Simulation summary

| compound | symmetry | case | method | remark | result |
|---|---|---|---|---|---|
| (110) orthorhombic CV2 surface | - | 3.5 Å thin film | hybrid DFT (HSE06) | doubtful: it includes the strain energy of another functional's geometry | surface energy 2.87 J/m² |
| (110) InAgAuCa surface | No. 216 | 4.9 Å thin film | hybrid DFT (HSE06) | - | calculated band gap 0.00 eV |
| Al2Ga3BAs6 | No. 156 | Ge-on-Al substitution (site 1 of 2), 1 in every 6 substituted | mBEEF | doubtful: it includes the strain energy of another functional's geometry | energy of substitution 2.07 eV |
| Bi3Ca8AsO2 | No. 38 | - | SevenNet-l3i5+D3(BJ) (machine-learned potential) | - | cell volume per atom 25.2 Å3/atom |
| (110) HgCu2GeSe2Te2 surface | No. 42 | 6.0 Å thin film | hybrid DFT (HSE06) | - | ionisation energy 5.66 eV |
| NiPdCo2 | No. 156 | Cu-on-Pd substitution (next to 3 Co and 9 Pd), 25% Cu doping | DFT (r2SCAN) | doubtful: the average over energy may be far from the value at the Fermi level itself, and can even change the other way | DOS near E_F (about ±0.4 eV) 0.864 states/eV per atom |
| (110) Pd4CoFe surface | No. 123 | 7.6 Å thin film | DFT (r2SCAN) | - | magnetic moment per atom 1.15 μB per atom |
| WTa3Ca3N7Cl | No. 160 | dopants far apart | hybrid DFT (HSE06) | - | DOS near E_F (about ±0.4 eV) 0.193 states/eV per atom |
| Al3PtRu2 | No. 65 | Ni-on-Al substitution (14-fold site), 1 in every 12 substituted | MACE-MPA-0 (machine-learned potential) | - | energy of substitution 2.21 eV |
| AlInSc | - | (11-20) thin film, approximately 14 Å thick, with Ga on the outermost Al sites | DFT (r2SCAN) | - | work function Φ 4.26 eV |
| CsRb3Au4 | R-3m | - | HISS | - | conduction-band effective mass 0.26 mₑ |
| (110) RhZrAs surface | No. 216 | 8.5 Å thin film | r2SCAN+rVV10 | doubtful: it includes the strain energy of another functional's geometry | surface energy 2.02 J/m² |
| InK3Cl6 | No. 148 | - | r2SCAN+rVV10 | - | calculated widest gap in the density of states around E_F 4.463 eV; calculated HOMO-LUMO gap 4.463 eV |
| Ca8Sb5Te | I-4 | neutral Sb vacancy (site 2 of 2), 28-atom cell, from the pure elements | hybrid DFT (HSE06) | doubtful: it includes the strain energy of another functional's geometry | ΔE_f 1.40 eV |
| (10-10) AuPdSb2 surface | No. 164 | 11.1 Å thin film | MS-B86bl | - | work function Φ 4.46 eV |
| Ag5PdBa6 | No. 12 | neutral Pd antisite on the Ag site (next to 8 Ba), 36-atom host supercell | hybrid DFT (HSE06) | - | DOS near E_F (about ±0.4 eV) 0.677 states/eV per atom |